## L10 TiGa (space group P4/mmm)
r²SCAN results
rms displacement along one axis at 298 K (Ti): 0.072 Å
rms displacement along one axis at 298 K (Ga): 0.075 Å

## BaNdGaO4 (space group P212121), 300 K
r²SCAN results
lattice thermal conductivity within one 100 nm grain (a): 2.1 W/(m K)
lattice thermal conductivity within one 100 nm grain (b): 2.0 W/(m K)
lattice thermal conductivity within one 100 nm grain (c): 2.0 W/(m K)

## CaSc2HfS6 (space group R3)
r²SCAN results
remark: signs depend on the cell's orientation
ions' part of the Pockels coefficient (r11): -2.47 pm/V
ions' part of the Pockels coefficient (r51): -1.42 pm/V
ions' part of the Pockels coefficient (r13): -0.90 pm/V
ions' part of the Pockels coefficient (r22): -0.61 pm/V
ions' part of the Pockels coefficient (r41): -0.24 pm/V
ions' part of the Pockels coefficient (r33): 0.03 pm/V

## Ca6Si2O (space group Fm-3m)
r2SCAN + spin-orbit coupling results
remark: The undoped crystal's own electrons and holes change the coefficient by 10 μV/K or more up to 10¹⁹ per cm³ at 600 K and up to 10²⁰ at 900 K, and the second set's often at heavier doping and lower temperature too. Those values, of which some even have their sign reversed, hang on the gap, and on giving electrons and holes the same relaxation time. r2SCAN usually makes a gap too narrow. HSE06 gives these bands a gap of 0.73 eV
undoped conductivity over relaxation time (300 K): 0.0014 ×10¹⁸ per Ω m s
undoped conductivity over relaxation time (600 K): 0.28 ×10¹⁸ per Ω m s
undoped conductivity over relaxation time (900 K): 1.7 ×10¹⁸ per Ω m s